Computed values

With one-shot HSE06 on r2SCAN+rVV10 orbitals and geometries, we obtain for a vacuum-separated Hf0.5Zr0.5O2 (112) slab containing 6 cation planes and constructed from the tetragonal structure (space group P42/nmc) (indexed on a 3.6 × 3.6 × 5.2 Å cell, Hf and Zr in alternate planes, bare) (remark: not checked against measurements; the film left that phase as it relaxed, and what it became depends on the search; the k-mesh can miss a band edge) a mean ionization potential (IP) of the top and bottom surfaces of 6.62 eV, a mean electron affinity of the two faces of 1.38 eV and a computed bandgap (counting any surface states) of 5.24 eV.
With one-shot HSE06 on r2SCAN+rVV10 orbitals and geometries, we obtain for an unsupported 4-cation-layer ZrO2 (110) slab cleaved from the centrosymmetric orthorhombic Pbcn phase (indexed on a 5.0 × 5.6 × 5.2 Å cell, bare) (remark: this method missed its lab check; the Pbcn crystal isn't quite a minimum; it may have no barrier to the lower form; only metastable; the k-mesh can miss a band edge) a depth of the bulk valence band maximum below the average of the two surface vacuum levels of 7.36 eV.
With one-shot HSE06 on r2SCAN+rVV10 orbitals and geometries, we obtain for a vacuum-separated HfO2 (101) slab containing 5 cation planes and constructed from the tetragonal structure (space group P42/nmc) (indexed on a 3.6 × 3.6 × 5.2 Å cell, bare) (remark: not checked against measurements; it may have no barrier to the lower form; only metastable; the k-mesh can miss a band edge) a mean ionization potential (IP) of the top and bottom surfaces of 7.91 eV, a mean electron affinity of the two faces of 1.91 eV and a computed bandgap (counting any surface states) of 6.00 eV.
With one-shot HSE06 on r2SCAN+rVV10 orbitals and geometries, we obtain for a substrate-free TiO2 film (tetragonal rutile, P42/mnm) with (101) orientation and 6 layers of cations (bare) (remark: not checked against measurements; the k-mesh can miss a band edge) a mean ionization potential (IP) of the top and bottom surfaces of 7.67 eV.